First-principles data

With r2SCAN+rVV10, we obtain for vacancy-compensated Er-doped Pca2₁ Hf0.5Zr0.5O2, Er on 6.25% of cation sites and vacancies on 1.56% of O sites ((001) epitaxial film, +2% biaxial strain, alloy modeled by one Hf15Zr15Er2O63 SQS) a cell volume normalized per cation site of 34.79 Å³, a mean polar displacement of the anions from their fluorite sites of 0.253 Å and a half the trace of the in-plane stress tensor (tensile positive) of 8.1 GPa.
Calculations on the reaction Rh(acac)(CO)2* + O* → Rh(acac)(CO)* + CO2* on Rh(111) (acac: acetylacetonate) with harmonic transition-state theory on RPBE//rev-vdW-DF2 (remark: the saddle is only one stage's, and another may be higher; DFT didn't follow the whole path) yield a lg(kf/s⁻¹) at 200 °C, site-normalised, unit coverages of -1.0, a lg(kf/s⁻¹) at 300 °C, site-normalised, unit coverages of 1.5, a lg(kf/s⁻¹) at 400 °C, site-normalised, unit coverages of 3.2 and a log10 of the reverse reaction rate per site in s⁻¹ at unit coverages and 300 °C of 1.1.
Calculations on gaseous Si(O)MeF⁺ (doublet, cation of: fluoro(methyl)oxosilicon) with ωB97X-D3(BJ) yield a net Hirshfeld charge on the Si atom of 0.90 e, a net Hirshfeld charge on the O atom of -0.04 e, a sum of Hirshfeld atomic charges over the CH3 ligand of 0.22 e, a net Hirshfeld charge on the F atom of -0.09 e, a Hirshfeld atomic spin population of silicon of 0.06 and a Hirshfeld atomic spin population of oxygen of 0.91.
Calculations on the reaction Ti-O + H2O → Ti-OH + H-O of one molecule with one Ti-O bond in TiSi2O6 with an amorphous structure (attack on the Ti of one TiO6 unit, at a 2.18 Å bond selected for a low-lying TS and product, leaving O shared by 3 Ti at 92° and 98° to that bond) with rev-vdW-DF2 on r2SCAN+rVV10 geometries (remark: not checked against measurements; a learned potential made the glass; other bonds change too; the search is unsure in glasses with a metal) yield an energy of the unreacted molecule adjacent to the bond vs. the isolated molecule and guest-free glass of -0.88 eV.
With rev-vdW-DF2, we obtain for adsorbed AlClI3 on the Al-terminated γ-TiAl(110) surface (remark: this method missed its lab check; a bond is so stretched that an adsorbate may be little more than its pieces) a formation energy (reference phases: Al(s), HCl(g), HI(g), H2(g)) of -5.87 eV.
Calculations on surface-bound TiCl3 on aluminum-terminated Al3Ti(110) with RPBE//rev-vdW-DF2 (remark: the same calculation in rev-vdW-DF2 missed its lab check on binding energies) yield a ΔG_ads (harmonic approximation, 200 °C, 10 Pa) of -0.16 eV, a ΔG_ads (harmonic approximation, 300 °C, 10 Pa) of 0.11 eV and a ΔG_ads (harmonic approximation, 400 °C, 10 Pa) of 0.38 eV.
Calculations on dimethylbis(methylcyclopentadienyl)hafnium adsorbed on non-crystalline Al2O3 with 7.2 surface OH groups per square nanometer (10 Pa gas pressure, 2.22 nm² cell) with transition-state theory on HSE06-D3(BJ)//r2SCAN+rVV10 (remark: not checked against measurements; includes a surface proton's move; one patch of a glass that a learned potential made; the slab has a lower form) yield a log10 θeq of the intact molecule at 250 °C, neglecting reactions of -3.2.
With r2SCAN+rVV10, we obtain for a surface Zr atom (bonded to 7 O; 1.6 Å below the adsorbate-free surface's top heavy atom) beside reacted H2S (split into SH (on Zr) and H (on O)) on hydroxylated monoclinic ZrO2(-111) surface (4.5 bridging OH/nm²) (θ = 0.75 nm⁻²) (remark: other products may be lower) a shortest Zr–O bond length of 2.05 Å and a longest Zr–O bond length of 2.34 Å.
With optB88-vdW//rev-vdW-DF2, we obtain for MoO(OH)I2(a) → MoO2I2(a) + H(a) on the Mo(111) facet (remark: this method puts whole depositions too far uphill; a bond is so stretched that an adsorbate may be little more than its pieces) a ΔrE for separately adsorbed species of -0.71 eV.
With r2SCAN ΔSCF on r2SCAN+rVV10 geometries, we obtain for an N atom (in C3H9AlNO; bonded to 2 H and Al; accepting an H bond from O) of the adsorbed product of the step O-AlMe(OiPr)* + NH3 → O-Al(NH2)(OiPr)* + CH4 (earlier: AlMe2(OiPr) monomer binds at O-H and loses Me as CH4) on α-cristobalite SiO2(101) with 4.9 Q³ silanols/nm² (θ = 0.61 nm⁻²) (remark: its lab check passed, but had no case like this; the product may have lower forms) a N 1s core-level binding energy (CLBE, from the surface's pre-adsorption vacuum level, aligned to one measured peak) of 404.01 eV.
With HSE06 on r2SCAN geometries, we obtain for a metal with a share of the trapped electrons at an O vacancy (charge 0) in amorphous Ga-Zn-O with Ga:Zn = 1:5 (remark: such values missed their lab check; a learned potential made the glass) an average absolute value of e²qQ/h (C_Q) for ⁷¹Ga at 4 such sites occupied by gallium of 15.3 MHz, a lowest gallium-71 quadrupolar coupling magnitude C_Q across 4 sites where the atom is gallium of 9.4 MHz, a greatest absolute value of e²qQ/h (C_Q) for ⁷¹Ga among 4 such sites occupied by gallium of 19.2 MHz and a 1σ variability of the ⁷¹Ga QCC magnitude (C_Q) among 4 Ga sites of 4.1 MHz.
Calculations on B on Ti's site in amorphous TiN (mean over sites) with PBEsol on r2SCAN geometries (remark: not checked against measurements; a learned potential made the glass; some hops differ from the host atom's; sites were chosen for an easy hop of the host's atom) yield a dopant–vacancy pair binding energy, adjacent Ti vacancy, positive if attractive of 0.49 eV and a vacancy-hop activation energy relative to Ti self-diffusion (migration barrier difference minus binding energy) of -0.54 eV.